DFT results

r2SCAN+rVV10 predicts that CsPuGeTe3 in P2_1/m, no. 11 has an n-type DOS effective mass of 1.6 m₀, an effective density of states at the conduction band edge at room temperature of 5e+19 per cm³, a CB1–CB2 separation within the CBM spin channel of 0.00 eV, a ΔE from CBM to opposite-spin CBM of 0.00 eV, an effective mass of holes of 2.2 m₀ and a mdh* of 3.2 m₀.

r²SCAN gives KLiS in P4/nmm, no. 129 an n-type DOS effective mass of 0.38 m₀, an effective density of states at the conduction band edge at room temperature of 5.8e+18 per cm³, a splitting between the lowest and second-lowest conduction bands of 0.72 eV, an effective mass of holes of 1.6 m₀, a mdh* of 4.2 m₀ and an effective density of states for holes at room temperature of 2.2e+20 per cm³.

r²SCAN gives Li3InAs2 in Ibam an n-type DOS effective mass of 0.32 m₀, an effective density of states at the conduction band edge at room temperature of 4.6e+18 per cm³, a splitting between the lowest and second-lowest conduction bands of 1.04 eV, an effective mass of holes of 0.49 m₀, a mdh* of 1.7 m₀ and an effective density of states for holes at room temperature of 5.4e+19 per cm³.

r²SCAN gives K2BO2(OH) in Pnma, no. 62 an n-type DOS effective mass of 0.55 m₀, an effective density of states at the conduction band edge at room temperature of 1e+19 per cm³, a splitting between the lowest and second-lowest conduction bands of 0.93 eV, an effective mass of holes of 5.7 m₀, a mdh* of 12 m₀ and an effective density of states for holes at room temperature of 9.8e+20 per cm³.

r2SCAN+rVV10 gives C4H12N4O6 in C2/c, no. 15 an n-type DOS effective mass of 5.0 m₀, an effective density of states at the conduction band edge at room temperature of 2.8e+20 per cm³, a splitting between the lowest and second-lowest conduction bands of 0.00 eV, an effective mass of holes of 37 m₀, a mdh* of 20 m₀ and an effective density of states for holes at room temperature of 2.2e+21 per cm³.

r²SCAN gives sodium bismuth disulfide (NaBiS2) in R-3m, no. 166 an n-type DOS effective mass of 0.47 m₀, an effective density of states at the conduction band edge at room temperature of 8.2e+18 per cm³, a splitting between the lowest and second-lowest conduction bands of 1.28 eV, an effective mass of holes of 1.2 m₀, a mdh* of 7.3 m₀ and an effective density of states for holes at room temperature of 4.9e+20 per cm³.

r2SCAN+rVV10 gives C8H16O5Sn in C2/c, no. 15 an n-type DOS effective mass of 16 m₀, an effective density of states at the conduction band edge at room temperature of 1.6e+21 per cm³, a splitting between the lowest and second-lowest conduction bands of 0.00 eV, an effective mass of holes of 2.8 m₀, a mdh* of 5.4 m₀ and an effective density of states for holes at room temperature of 3.2e+20 per cm³.

r²SCAN predicts that Ca6Ge2O in P21/c has an n-type DOS effective mass of 0.67 m₀, an effective density of states at the conduction band edge at room temperature of 1.4e+19 per cm³, a splitting between the lowest and second-lowest conduction bands of 0.00 eV, an effective mass of holes of 2.6 m₀, a mdh* of 2.8 m₀ and an effective density of states for holes at room temperature of 1.2e+20 per cm³.